Simulation summary

| compound | symmetry | case | theory | remark | result |
|---|---|---|---|---|---|
| W₂MoC₃(112̄0) slab | P6̄2m | - | RPBE | - | barrier to splitting gaseous N2 in RPBE 0.13 eV; barrier to splitting adsorbed N2 in RPBE 0.92 eV; transition-state energy for splitting N2 in RPBE 0.03 eV; adsorption energy of whole N2 in RPBE -0.89 eV; energy of N2's fragments side by side in RPBE -1.64 eV |
| CaLaIr₂P(111̄) slab | C2 | - | RPBE | - | barrier to splitting gaseous N2 in RPBE 0.21 eV; barrier to splitting adsorbed N2 in RPBE 1.20 eV; transition-state energy for splitting N2 in RPBE 0.21 eV; adsorption energy of whole N2 in RPBE -0.99 eV; energy of N2's fragments side by side in RPBE -0.31 eV |
| NbRuP(210) slab | Pnma | - | RPBE | on (210), nearest to Nb and Ru | barrier to splitting gaseous N2 in RPBE 1.24 eV; barrier to splitting adsorbed N2 in RPBE 1.65 eV; transition-state energy for splitting N2 in RPBE 1.24 eV |
| Ca₂Ru₂Al(010) slab | Cmce | - | RPBE | - | barrier to splitting gaseous N2 in RPBE 0.31 eV; barrier to splitting adsorbed N2 in RPBE 0.67 eV; transition-state energy for splitting N2 in RPBE 0.31 eV; adsorption energy of whole N2 in RPBE -0.36 eV; energy of N2's fragments side by side in RPBE -0.61 eV |
| DyMgCoNi₃(101̄1) slab | R3m | - | RPBE | on the first side of (10−11), nearest to Co and Ni | barrier to splitting gaseous N2 in RPBE 0.75 eV; barrier to splitting adsorbed N2 in RPBE 1.55 eV; transition-state energy for splitting N2 in RPBE 0.75 eV |
| La₂Ir₂Al(111̄) slab | C2/c | - | RPBE | - | barrier to splitting gaseous N2 in RPBE 0.43 eV; barrier to splitting adsorbed N2 in RPBE 1.13 eV; transition-state energy for splitting N2 in RPBE 0.43 eV; adsorption energy of whole N2 in RPBE -0.70 eV; energy of N2's fragments side by side in RPBE -0.16 eV |
| ScCoNi | Imma | (101) surface | RPBE | on (101), nearest to Ni and Sc | barrier to splitting gaseous N2 in RPBE 0.21 eV |
| LaOs₂B₂(111) slab | Fddd | - | RPBE | on (111), nearest to B and Os | barrier to splitting gaseous N2 in RPBE 0.32 eV; barrier to splitting adsorbed N2 in RPBE 1.37 eV; transition-state energy for splitting N2 in RPBE 0.32 eV; energy of N2's fragments side by side in RPBE -1.12 eV |
| ThNiC₂(111) slab | Amm2 | - | RPBE | on the ThNi side of (111), nearest to Ni | barrier to splitting gaseous N2 in RPBE 1.00 eV; barrier to splitting adsorbed N2 in RPBE 1.50 eV; transition-state energy for splitting N2 in RPBE 1.00 eV; energy of N2's fragments side by side in RPBE -0.16 eV |
| ThTcRuP₂(001) slab | I4̄m2 | - | RPBE | on the Th side of (001), with the saddle 0.11 eV below the gas | barrier to splitting gaseous N2 in RPBE 0.00 eV |
| Pa₂Ni₆Ir₂P(010) slab | Amm2 | - | RPBE | - | barrier to splitting gaseous N2 in RPBE 0.16 eV; barrier to splitting adsorbed N2 in RPBE 0.91 eV; transition-state energy for splitting N2 in RPBE 0.16 eV; adsorption energy of whole N2 in RPBE -0.74 eV; energy of N2's fragments side by side in RPBE -0.89 eV |
| ZrPdP(210) slab | Pnma | - | RPBE | on (210), nearest to P and Zr | barrier to splitting gaseous N2 in RPBE 2.23 eV; barrier to splitting adsorbed N2 in RPBE 2.57 eV; transition-state energy for splitting N2 in RPBE 2.23 eV |
| La₂Rh₂Pb(010) slab | Cmmm | - | RPBE | on the La side of (010), nearest to Rh | barrier to splitting gaseous N2 in RPBE 1.59 eV |
| CaAuAl₂(010) slab | Cmcm | - | RPBE | on (010), nearest to Al | barrier to splitting gaseous N2 in RPBE 0.83 eV; barrier to splitting adsorbed N2 in RPBE 1.02 eV; transition-state energy for splitting N2 in RPBE 0.83 eV; energy of N2's fragments side by side in RPBE 0.23 eV |
| Ca₂SmNi₂(001) slab | C2/m | - | RPBE | on (001), nearest to Ca | barrier to splitting gaseous N2 in RPBE 0.02 eV |
| ScRuGe(112̄1) slab | P6̄2m | - | RPBE | on the ScGe side of (11−21), nearest to Ge and Ru | barrier to splitting gaseous N2 in RPBE 1.02 eV; barrier to splitting adsorbed N2 in RPBE 1.38 eV; transition-state energy for splitting N2 in RPBE 1.02 eV |
| ThNi₂Si₂(103) slab | I4/mmm | - | RPBE | on (103), nearest to Si and Th | barrier to splitting gaseous N2 in RPBE 0.51 eV |
| ScNi₂Si₂(103) slab | I4/mmm | - | RPBE | on (103), nearest to Si | barrier to splitting gaseous N2 in RPBE 1.23 eV; barrier to splitting adsorbed N2 in RPBE 1.51 eV; transition-state energy for splitting N2 in RPBE 1.23 eV; energy of N2's fragments side by side in RPBE 0.01 eV |
| Er2MgCo2 | Cmmm | (001) surface | RPBE | on the Er side of (001), with the saddle 0.65 eV below the gas | barrier to splitting gaseous N2 in RPBE 0.00 eV |
| NdNiAl(101) slab | Pnma | - | RPBE | on (101), with the saddle 0.11 eV below the gas | barrier to splitting gaseous N2 in RPBE 0.00 eV |
| ScRuP(112̄1) slab | P6̄2m | - | RPBE | - | barrier to splitting gaseous N2 in RPBE 1.26 eV; barrier to splitting adsorbed N2 in RPBE 1.53 eV; transition-state energy for splitting N2 in RPBE 1.26 eV; adsorption energy of whole N2 in RPBE -0.28 eV; energy of N2's fragments side by side in RPBE 0.72 eV |
| W₄TcP₅(311̄) slab | C2 | - | RPBE | on the W4Tc side of (31−1), nearest to P and W | barrier to splitting gaseous N2 in RPBE 1.25 eV |
| YPdAl2 | Cmcm | (010) surface | RPBE | on (010), with the saddle 0.48 eV below the gas | barrier to splitting gaseous N2 in RPBE 0.00 eV |